Calculated properties

crystal	space group	case	theory	result
Ti2NbNi3Cu3Al3	Imm2	at 10 GPa	DFT (r2SCAN)	longest Ti–X distance (X = first-shell neighbor) 2.521 Å; relative change in volume ΔV/V_0 -5.085 %
TiRu3Al5	Imm2	-	DFT (r2SCAN)	longest Ti–X distance (X = first-shell neighbor) 2.988 Å
CdTiO3	Pna21	-1.5% biaxial strain in the (010) plane	DFT (PBEsol)	longest Ti–X distance (X = first-shell neighbor) 2.000 Å; ε_⊥ (normal to the (010) plane) 1.245 %
CsUTiTe5	Pmma	+1.6% biaxial strain in the (001) plane	DFT (PBEsol)	longest Ti–X distance (X = first-shell neighbor) 3.082 Å; ε_⊥ (normal to the (001) plane) -0.721 %